PBEsol run on trigonal MgMnMo2N4 [P-3m1], (11-20) face, 5.7 Å thin film finished: density of states within about 0.2 eV of the Fermi level = 0.569 states/eV per atom, spin polarisation near the Fermi level = -26.27 %
vdW-DF-cx run on fluorite-type NiSi2, (111) face, 15.6 Å thin film finished: density of states within about 0.2 eV of the Fermi level = 0.331 states/eV per atom
PBE run on tetragonal LaCu2Si2 [I4/mmm], (100) face, 8.3 Å thin film finished: density of states within about 0.2 eV of the Fermi level = 0.510 states/eV per atom
LDA (VWN) run on cubic Ta [Im-3m], (110) face, 9.3 Å thin film finished: density of states within about 0.2 eV of the Fermi level = 1.326 states/eV per atom
r2SCAN run on NiAl6 [R-3m] finished: density of states within about 0.2 eV of the Fermi level = 0.372 states/eV per atom
PBEsol run on orthorhombic TiNiSi, (100) face, 9.2 Å thin film finished: density of states within about 0.2 eV of the Fermi level = 0.687 states/eV per atom
PBE run on tetragonal WGeSi [I4mm] finished: density of states within about 0.2 eV of the Fermi level = 0.158 states/eV per atom, mean Fermi velocity = 4.998 10⁵ m/s
LDA run on C54-TiSi2, (001) face, 6.4 Å thin film finished: density of states within about 0.2 eV of the Fermi level = 0.939 states/eV per atom